Simulation summary

Q: What does LAK on r2SCAN geometries give for a Ga atom (bonded to 4 O; 2.38 Å from the defect) at interstitial H (charge +1; as a hydroxyl; nearest metals Ga at 2.4 Å, Zn at 2.4 Å, Zn at 2.6 Å, Zn at 2.9 Å and Zn at 3.2 Å) in amorphous InGaZnO4 (cooled at 270 K/ps) (remark: such values missed their lab check; a learned potential made the glass)?
A: The quadrupole coupling C_Q of ⁷¹Ga is 33.9 MHz.